reaction W((CH3)3CN)2(N(CH3)2)2(g) + 2 NH3(g) → W(s) + 3 HN(CH3)2(g) + 3 CH3NCH2(g) by rev-vdW-DF2 (remark: this method missed its lab check, putting depositions too far uphill) => ΔE_elec of reaction 4.89 eV, Gibbs free energy change at 200 °C for gaseous reactants and products each at 1 bar 2.22 eV, Gibbs free energy change at 300 °C for gaseous reactants and products each at 1 bar 1.72 eV, Gibbs free energy change at 400 °C for gaseous reactants and products each at 1 bar 1.23 eV
the gas-phase ligand exchange Al(C2H5)2(CH3) + Zn(C2H5)2 → Al(C2H5)3 + Zn(C2H5)(CH3) by PW6B95-D3(BJ) on a saddle from the learned potential OrbMol-v2 (remark: not checked against measurements; DFT didn't confirm this saddle) => electronic energy of the singlet transition state relative to the separated reactants -67.2 kJ/mol
4H-SiC (P63mc), B on C's site next to Cl on C's site, 4H polytype, charge +2, on the C site with 4 Si at 1.88 to 1.90 Å and the C site with 4 Si at 1.89 Å, atom: B with 4 Si at 1.85 to 1.94 Å, part of the defect by HSE06 ΔSCF on r²SCAN geometries (remark: such values missed their lab check, which had only other elements) => B 1s core-level binding energy shift relative to substitutional B on the Si site in charge state -1 -2.54 eV
AlOF in amorphous form, ligand transfer F* + SOCl2 → Cl* + SOFCl, which hands Cl to a top Al atom (originally bonded to 4 F and 2 O), 1.39 nm² cell by RPBE//r²SCAN+rVV10 (remark: r2SCAN+rVV10 missed its lab check on barriers; a higher saddle may lie on the way; a lower path may exist; one site of one small amorphous model; the barrier may be largely the molecule's release from another site; the starting site has a lower form) => reaction barrier with respect to the adsorbed reactant 1.24 eV, transition-state energy relative to the separated reactants 1.50 eV, reverse barrier height referenced to an intermediate -0.03 eV
initially bare Ag(111), after adsorbing 6.9 O per nm², reaction 1/2 O2(g) → O(surface), 0.86 nm² cell by RPBE//r²SCAN+rVV10 (remark: r2SCAN+rVV10 missed its lab check; a rebuilt layer, which a real surface needn't reach) => mean ΔE_rxn from zero up to this coverage -0.14 eV, average reaction energy from 4.6 per nm² to this coverage -0.26 eV
zinc blende GaN with Zn on 16.7% of the cation sites and Sn on 16.7% of the cation sites, stress-free, one quasi-random Ga32Zn8Sn8N48 cell by r²SCAN+rVV10 => V/N_cation 23.97 Å^3
(NH2)_Te in free-standing monolayer 2H-MoTe2 by dielectric-dependent range-separated hybrid r²SCAN => most positive stable charge state 1 e, most negative stable charge state -1 e
dissociation of HCHO* into CH2* and O* on the Si-terminated HfSi(210) surface (lattice parameters b < c < a) by RPBE//rev-vdW-DF2 (remark: not checked against measurements) => reaction energy with each species adsorbed separately -1.39 eV